{"formula": "CHCCHCCH adspecies on the Si-terminated (011) surface of PtSi (cell axes b < a < c)", "xc": "optB88-vdW//rev-vdW-DF2", "remark": "the same calculation in rev-vdW-DF2 missed its lab check", "formation energy (against CH4(g) and H2(g)) [eV]": 6.72}
{"formula": "hydroxylated monoclinic HfO2(-111), with 2.3 terminal OH and 2.3 bridging OH per nm²", "case": "surface O atom (bonded to 3 Hf, and to Hf of the adsorbate; 1.3 Å below the adsorbate-free surface's top heavy atom) beside reacted HfI4 (split into HfI3 (on Hf and O) and I (on Hf)), coverage 0.76 per nm²", "xc": "HSE06 ΔSCF on r2SCAN+rVV10 geometries", "remark": "its lab check passed, but had no case like this; other products may be lower", "core-level O 1s binding energy (from the vacuum level of the adsorbate-free surface, calibrated to one measured line) [eV]": 535.45, "core-level O 1s binding-energy shift (relative to the substrate's own line) [eV]": 0.26}
{"formula": "H2O2-induced Ge–Ge bond oxidation in a Ge(GeH3)2F-GeH3 cluster modeling elemental Ge under aqueous conditions", "case": "3 further explicit waters, etchant at 1 mol/L, multistep oxidation", "xc": "PBE0-D3(BJ)/SMD//B3LYP-D4", "remark": "this method missed its lab check", "Gibbs energy of the reactant complex relative to the separated reactants (25 °C) [kJ/mol]": 25.8, "Gibbs energy of the intermediate relative to the separated reactants (adduct, 25 °C) [kJ/mol]": 73.6, "Gibbs energy of the second transition state relative to the separated reactants (Ge-O forms, Ge-Ge breaks and O-O breaks, 25 °C) [kJ/mol]": 123.4, "Gibbs energy of the product complex relative to the separated reactants (25 °C) [kJ/mol]": -332.9}
{"formula": "bilayer of α-In2Se3 (fourfold side down) on α-In2Se3 (fourfold side up) in AcBbA AbBcA stacking", "case": "at +2% biaxial strain, sites lettered from the bottom, anions in capitals", "xc": "optB86b-vdW", "remark": "not checked against measurements; a layer's own planes slip at some shifts, so it may keep its form only by symmetry; sensitive to the choice of valence shells", "energy relative to AcBbA BcCaB stacking [meV per unit cell]": 108.65, "interlayer spacing between the facing atomic planes [Å]": 3.832}
{"formula": "Si", "case": "Si vacancy paired with a H interstitial defect, in its lowest form at each charge", "xc": "DFT-HSE06", "remark": "it may have changed its form", "change in formation energy at -2% biaxial strain in the (001) plane in the most favourable orientation (charge +1, Fermi level at the valence band top) [meV]": -349, "change in formation energy at -1% strain under uniaxial stress along [110] in the most favourable orientation (charge +1, Fermi level at the valence band top) [meV]": -89}
{"formula": "gas-phase reaction BH2I → BH + HI", "xc": "PBE0-D3(BJ)", "magnitude of the transition state's imaginary frequency [cm-1]": 510, "B-H distance in the transition state (breaking bond) [Å]": 2.399, "B-I distance in the transition state (breaking bond) [Å]": 2.899, "I-H distance in the transition state (forming bond) [Å]": 1.620}
{"formula": "N in place of O at the 180° domain wall on (010) in polar orthorhombic (Pca21) Hf0.5Zr0.5O2", "case": "with the tetragonal pattern reversed and the polar layers in register, which is locally Pbca, cations ordered in planes that alternate along c, at +1% biaxial strain across the polar axis, charge -1, defect at (0.25, 0.25, 0.25) of the non-polar parent's cell, 4-fold O site, one defect per 53 Å² of wall", "xc": "r2SCAN+rVV10", "shortest bond of N (at its best place at the wall) [Å]": 2.11, "Bader charge of N (at its best place at the wall) [e]": -1.70, "shortest bond of N (in its preferred domain) [Å]": 2.10, "Bader charge of N (in its preferred domain) [e]": -1.70}
{"formula": "O-terminated TiN(111) with 1 ML O on the sites of the next N layer and H on 1/3 of the O atoms", "case": "reaction OH* + BuSH → SBu* + H2O (BuSH = butanethiol), 0.93 nm² cell", "xc": "optB88-vdW//r2SCAN+rVV10", "remark": "not checked against measurements; the gaseous product is hardly bound there", "reaction energy (from the separated reactants to the adsorbed products) [eV]": 0.19}